[GGA-PBEsol] KNaS2O5 (P21/m) (remark: doubtful: the cell and its end members may not have kept one structure): ΔH_mix relative to K₂S₂O₅ (P21/m) and Na₂S₂O₅ (P21/m) = 18.94 meV/atom